{"compound": "(110) surface of germanium with one F atop every top-layer Ge atom", "system": "etch step (*Ge)(*GeF)2GeF + Br2(g) → (*Ge)(*GeF)GeBrF + *GeBrF (Br2 breaking the Ge-Ge chain bond), simulation cell with a 1.36 nm² cross-section parallel to the surface", "method": "r2SCAN+rVV10", "length of the new Ge-Br bond in the product (shorter of two) [Å]": 2.27, "length of the new Ge-Br bond in the product (longer of two) [Å]": 2.27}